First-principles data

Crystal & Space group & Case & Theory & Remark & Work function [eV] \\
\hline
Cu4MnS5(100) surface & I-4 & slab thickness = 12.1 Å & HSE06 & - & 6.06 \\
Bi2Sb2Se3Te3 & - & point defect As_Se (3-fold site) in a sheet, on 1 of 6 sublattice sites & PBEsol & doubtful & 5.21 \\
In2CuSb2(001) surface & P21/c & slab thickness = 11.2 Å & HSE06 & - & 3.86 \\
MgHfNi2Bi2 & I-42d & (110) surface, 6.5 Å film & optB88-vdW & - & 3.92 \\